- Ca$_4$PdIn (C2/c): HSE06 density of states within about 0.4 eV of the Fermi energy 0.517 states/eV per atom
- La2Cu3GaGe4 (P-4m2), neutral Ga-on-Ge antisite (site 2 of 3), 30-atom cell: PBEsol density of states within about 0.4 eV of the Fermi energy 0.280 states/eV per atom